Computed values

orthorhombic potassium silver oxide K<sub>7</sub>AgO<sub>4</sub> (Imm2) by r2SCAN+rVV10 -> electron effective mass m* 0.44 m_e
rhombohedral Rb<sub>2</sub>FeSe<sub>2</sub>O<sub>6</sub> (R-3m) by OFR2 (remark: doubtful) -> electron effective mass m* 6.72 m_e